Computed values

Calculations on LaY3Sb2Se2 (space group Pm) (-1% biaxial strain in the (100) plane) with r²SCAN yield a lowest optical phonon at the zone centre (negative if imaginary) of 67.02 cm⁻¹.

Calculations on SrPt2Hg3 (space group P6/mmm) with WC yield a computed band gap of 0.00 eV.

Calculations on beta-Ga2Se3 (space group Cc) (+1.5% biaxial strain in the (010) plane) with r²SCAN yield an energy relative to the unstrained cell of 3.030 meV/atom and a mean in-plane stress, positive in tension of 1.246 GPa.

Calculations on CdZn3Te4 (space group Amm2) with DD-RSH-CAM yield a computed band gap of 2.14 eV.

With PET-OMat-S (machine-learned potential), we obtain for Bi4PtPd3La4 (space group P-43m) a longitudinal speed of sound in a polycrystal of 3.521 km/s, a transverse speed of sound in a polycrystal of 1.878 km/s and an elastic Debye temperature of 205.2 K.

With QSGW, we obtain for 1T-HfS2 (space group P-3m1) (-4.5% uniaxial strain along [11-20], other dimensions held) a computed smallest direct gap of 2.764 eV.

With GAM, we obtain for HgZn2Te3 (space group Imm2) a formation energy of -0.23 eV per atom.

With PBEsol+SOC, we obtain for Cd2Ti3 (space group R-3m) a magnetic moment of 0.42 μB per atom.

With HSE06, we obtain for Zn3S2Te (space group Imm2) a computed band gap of 2.18 eV.

Calculations on Cu4NbLi (space group F-43m) with PET-OMat-S (machine-learned potential) yield a bulk modulus of 113 GPa.

With HSEsol, we obtain for Cu2ZnSiO4 (space group C2/m) a computed smallest direct gap of 3.093 eV.

Calculations on InAgMg2Se4 (space group I-42m) (-0.75% biaxial strain in the (100) plane) with GGA-PBEsol (remark: without LO-TO splitting) yield a highest zone-center phonon of 280 cm⁻¹.

Calculations on Pt6FeMn2Mg3 (space group Cmmm) with MACE-MPA-0 (machine-learned potential) (remark: not the ground state) yield a bulk modulus of 144 GPa.

Calculations on Zr6AuAg (space group Pm-3) with MS1 yield a density of states within about 0.2 eV of the Fermi level of 1.123 states/eV per atom.

With HSE06+D3(BJ), we obtain for Zr3HfSeTe7 (space group Pm) a computed band gap of 0.00 eV.

With GGA-PBEsol, we obtain for PbV2 (space group I4/mmm) (on the lattice of Ta2Pb) a density of states within about 0.2 eV of the Fermi level of 0.874 states/eV per atom and a mean Fermi velocity of 2.707 10⁵ m/s.

Calculations on W2Se3Te (space group P3m1) (-3% biaxial strain in the (0001) plane) with GW (G0W0@PBEsol) yield a computed band gap of 1.25 eV.

Calculations on Al3Nb (space group P4/mmm) with WC yield a density of states within about 0.2 eV of the Fermi level of 0.448 states/eV per atom and a mean Fermi velocity of 5.664 10⁵ m/s.

With GGA-PBEsol, we obtain for TiCs2Br5I (space group I4mm) (-1% biaxial strain in the (110) plane) a lowest optical phonon at the zone centre (negative if imaginary) of 28.30 cm⁻¹.

With PBEsol+DMFT, we obtain for AlNiRuZr (space group F-43m) a computed band gap of 0.00 eV.

With LDA, we obtain for InGa6Sb7 (space group I-4m2) (remark: doubtful: it includes the strain energy of another functional's geometry) a formation energy of -0.09 eV per atom.

With PBE0, we obtain for B3P2Sb (space group P3m1) (-0.5% biaxial strain in the (0001) plane) a computed band gap of 1.54 eV.

With optB86b-vdW, we obtain for Cd5OSe4 (space group I-4m2) (remark: doubtful: it includes the strain energy of another functional's geometry) a formation energy of -0.62 eV per atom.

Calculations on In4Sr3O9 (space group R3) with SevenNet-0 (machine-learned potential) yield a volume of 15.2 Å³ per atom.

With HSE06, we obtain for LuPdP (space group Amm2) a density of states within about 0.4 eV of the Fermi level of 0.269 states/eV per atom.

Calculations on SrGeF6 (space group Fm-3m) with HSE06 yield a computed smallest direct gap of 8.678 eV, a shear modulus (Hill average) of 20.77 GPa, a Young's modulus (Hill average) of 55.07 GPa, an elastic constant C11 of 135.8 GPa, an elastic constant C12 of 11.16 GPa and an elastic constant C44 of 7.76 GPa.

Calculations on B2NP (space group Pmn21) (at 12 GPa) with GGA-PBEsol (remark: without LO-TO splitting) yield a highest zone-center phonon of 1051 cm⁻¹.

With HSE06, we obtain for BiAuRb2 (space group Cmcm) a volume of 40.4 Å³ per atom.

With DD-r2SCANH, we obtain for HI (space group Cmc21) (at 1 GPa) a computed band gap of 5.13 eV.

With r²SCAN, we obtain for LaPdNi4 (space group Cmmm) a formation energy of -0.33 eV per atom.

Calculations on Mn2AlGe (space group I4mm) with r²SCAN yield a mean Fermi velocity of 2.093 10⁵ m/s.

With GGA-PBEsol, we obtain for Al7PAs5Sb (space group R3m) a lowest optical phonon at the zone centre (negative if imaginary) of 36.14 cm⁻¹.